Computed values

potassium-doped tetragonal HfO<sub>2</sub> (space group P42/nmc) with K on 6.25% of its cation sites and compensating vacancies on 4.69% of its O sites, stress-free, one quasi-random Hf30K2O61 cell by r2SCAN (remark: not checked against measurements; the tetragonal cell is distorted, and is tetragonal only on average; the cell is held, and may deform if free) -> mean electronic dielectric constant 4.55
tetragonal (P42/nmc) HfO2 with Mg on 3.12% of the cation sites and Ta on 6.25% of the cation sites, stress-free, one quasi-random Hf29Ta2MgO64 cell by LDA (remark: not checked against measurements; the cell is held, and may deform if free) -> mean electronic dielectric constant 5.21
La/V co-substituted HfO<sub>2</sub> (monoclinic, P21/c) with cation fractions of 3.12% and 3.12%, respectively, stress-free, one quasi-random Hf30LaVO64 cell by r2SCAN+rVV10 (remark: not checked against measurements) -> mean electronic dielectric constant 4.76
monoclinic (P21/c) Hf0.5Zr0.5O2 with Sr on 6.25% of the cation sites and Nb on 12.5% of the cation sites, stress-free, one quasi-random Hf13Zr13Nb4Sr2O64 cell by PBEsol (remark: not checked against measurements) -> mean electronic dielectric constant 5.29
monoclinic (P21/c) HfO2 with La on 6.25% of the cation sites and V on 6.25% of the cation sites, stress-free, one quasi-random Hf28La2V2O64 cell by r2SCAN+rVV10 (remark: not checked against measurements) -> mean electronic dielectric constant 4.78
O-deficient, Tm-doped monoclinic HfO<sub>2</sub> (P21/c), 6.25% of cation sites holding Tm and 1.56% of O sites empty for charge neutrality, stress-free, one quasi-random Hf30Tm2O63 cell by LDA (remark: not checked against measurements) -> mean electronic dielectric constant 4.92
polar orthorhombic Hf<sub>0.5</sub>Zr<sub>0.5</sub>O<sub>2</sub> (space group Pca2_1) with 3.12% of the cations replaced by Ga and 1.56% of the anions replaced by F, stress-free, one quasi-random Zr16Hf15GaO63F cell by HSE06 (remark: not checked against measurements) -> mean electronic dielectric constant 4.51
Pca2₁ Hf<sub>0.25</sub>Zr<sub>0.75</sub>O<sub>2</sub> with 6.25% Ca on cation sites, compensated by vacancies on 3.12% of O sites, stress-free, one quasi-random Zr23Hf7Ca2O62 cell by r2SCAN+rVV10 (remark: not checked against measurements) -> mean electronic dielectric constant 4.84
magnesium-doped tetragonal Hf<sub>0.5</sub>Zr<sub>0.5</sub>O<sub>2</sub> (space group P42/nmc) with Mg on 6.25% of its cation sites and compensating vacancies on 3.12% of its O sites, clamped to the polar phase's (111) plane at -2% biaxial strain, in its own lowest orientation, one quasi-random Hf15Zr15Mg2O62 cell by LDA (remark: not checked against measurements; the tetragonal cell is distorted, and is tetragonal only on average) -> mean electronic dielectric constant 5.18
polar orthorhombic (Pca21) ZrO2 with La on 3.12% of the cation sites and V on 3.12% of the cation sites, stress-free, one quasi-random Zr30LaVO64 cell by LDA (remark: not checked against measurements) -> mean electronic dielectric constant 5.62
C-doped monoclinic Hf<sub>0.5</sub>Zr<sub>0.5</sub>O<sub>2</sub> (P21/c) with C on 3.12% of anion sites and charge-compensating vacancies on 3.12% of O sites, stress-free, one quasi-random Hf16Zr16C2O60 cell by PBEsol (remark: not checked against measurements) -> mean electronic dielectric constant 5.39
ZrO<sub>2</sub> in the monoclinic P21/c phase, anion-doped with S on 1.56% of anion sites, stress-free, Zr32O63S cell by r2SCAN+rVV10 (remark: not checked against measurements) -> mean electronic dielectric constant 5.03
HfO<sub>2</sub> in the tetragonal P42/nmc phase with 3.12% magnesium and 6.25% niobium substitution on the cation sublattice, stress-free, one quasi-random Hf29Nb2MgO64 cell by PBEsol (remark: not checked against measurements; the cell is held, and may deform if free) -> mean electronic dielectric constant 5.22
monoclinic (P21/c) Hf<sub>0.5</sub>Zr<sub>0.5</sub>O<sub>2</sub> with La on 6.25% of cation sites and Cl on 3.12% of anion sites, stress-free, one quasi-random Hf15Zr15La2O62Cl2 cell by HSE06 (remark: not checked against measurements) -> mean electronic dielectric constant 4.44
monoclinic (P21/c) Hf<sub>0.5</sub>Zr<sub>0.5</sub>O<sub>2</sub> with Y on 12.5% of cation sites and F on 6.25% of anion sites, stress-free, one quasi-random Hf14Zr14Y4O60F4 cell by HSE06 (remark: not checked against measurements) -> mean electronic dielectric constant 4.19
tetragonal (P42/nmc) ZrO2 with Ge on 6.25% of the cation sites and Ce on 6.25% of the cation sites, stress-free, one quasi-random Zr28Ge2Ce2O64 cell by r2SCAN+rVV10 (remark: not checked against measurements) -> mean electronic dielectric constant 5.21
Pca2₁ Hf<sub>0.25</sub>Zr<sub>0.75</sub>O<sub>2</sub> with 6.25% Y on cation sites, compensated by vacancies on 1.56% of O sites, stress-free, one quasi-random Zr23Hf7Y2O63 cell by r2SCAN (remark: not checked against measurements) -> mean electronic dielectric constant 4.87
polar orthorhombic ZrO<sub>2</sub> (space group Pca2_1) with 6.25% of the cations replaced by La and 3.12% of the anions replaced by Cl, stress-free, one quasi-random Zr30La2O62Cl2 cell by PBEsol (remark: not checked against measurements) -> mean electronic dielectric constant 5.54
Mg,W-codoped polar orthorhombic HfO<sub>2</sub> (Pca2₁) with 3.12% Mg and 3.12% W on the cation sites, stress-free, one quasi-random Hf30MgWO64 cell by PBEsol (remark: not checked against measurements) -> mean electronic dielectric constant 5.19
C-doped monoclinic ZrO<sub>2</sub> (P21/c) with C on 1.56% of anion sites and charge-compensating vacancies on 1.56% of O sites, stress-free, Zr32CO62 cell by HSE06 (remark: not checked against measurements) -> mean electronic dielectric constant 4.62
monoclinic (P21/c) ZrO2 with Mg on 6.25% of the cation sites and W on 6.25% of the cation sites, stress-free, one quasi-random Zr28Mg2W2O64 cell by PBEsol (remark: not checked against measurements) -> mean electronic dielectric constant 5.37
monoclinic (P21/c) Hf0.5Zr0.5O2 with Al on 6.25% of the cation sites and F on 3.12% of the anion sites, stress-free, one quasi-random Hf15Zr15Al2O62F2 cell by r2SCAN (remark: not checked against measurements) -> mean electronic dielectric constant 4.55
Si,Ce-codoped polar orthorhombic ZrO<sub>2</sub> (Pca2₁) with 3.12% Si and 3.12% Ce on the cation sites, stress-free, one quasi-random Zr30SiCeO64 cell by LDA (remark: not checked against measurements) -> mean electronic dielectric constant 5.53
Pca2₁ Hf<sub>0.25</sub>Zr<sub>0.75</sub>O<sub>2</sub> with 6.25% Sr on cation sites, compensated by vacancies on 3.12% of O sites, stress-free, one quasi-random Zr23Hf7Sr2O62 cell by PBEsol (remark: not checked against measurements) -> mean electronic dielectric constant 5.28